First-principles data

Calculations on a C atom (bonded to 2 H, C and Zn, and to Hf of the surface) of intact adsorbed ZnEt2 on amorphous HfO$_{2}$ surface at a coverage of 6.7 F atoms per nm² (adsorbed at an areal density of 0.84/nm²) with r2SCAN on r2SCAN+rVV10 geometries (remark: one small patch, and a learned potential made the glass; the surface is metastable, as it has a lower form; a bond of the surface opens) yield a ground-state Bader charge of C of -0.49 e, a QTAIM charge of C in the presence of the core hole, including the hole's charge of -1.22 e and a ΔN$_{Bader}$ of the adsorbate (core-hole state minus ground state, overestimates charge transfer) of 0.20.
With r2SCAN on r2SCAN+rVV10 geometries, we obtain for a C atom (bonded to H, N and C; one of 2 alike) of intact adsorbed pyridine on wurtzite ZnO(10-10) fluorinated to 11.9 F/nm² (adsorbed at an areal density of 0.75/nm²) (remark: the surface is metastable, as it has a lower form; a bond of the surface opens) a ground-state Bader charge of C of 0.42 e, a QTAIM charge of C in the presence of the core hole, including the hole's charge of -0.72 e and a ΔN$_{Bader}$ of the adsorbate (core-hole state minus ground state, overestimates charge transfer) of 0.14.